formula; case; functional; remark; Mo 3d5/2 binding energy (referenced to the Fermi level, calibrated to one measured line) [eV]; ΔBE(Mo 3d5/2) vs. the substrate peak [eV]
adsorbate-free Mo (110) facet; "surface Mo atom (bonded to H and 10 Mo, and to Si of the adsorbate; level with the adsorbate-free surface's top heavy atom; one of 2 alike) beside intact adsorbed SiH2(NHtBu)2, coverage 0.65 per nm²"; PBEsol ΔSCF on r2SCAN+rVV10 geometries; "its lab check passed, but had no case like this; at best metastable, as a reacted form is lower"; 227.54; -0.35